formula  symmetry  case  method  result  expt.
Ag3LiS2  Ibam  +1.5% uniaxial strain along [100]  GGA-PBEsol  longest Li bond length in the first coordination shell 2.420 Å  -
STO (SrTiO$_{3}$)  No. 160  -  GW (G₀W₀@PBE)  calculated bandgap energy 3.44 eV  SrTiO3 (perovskite, Pm-3m): band gap = 3.25 eV (indirect)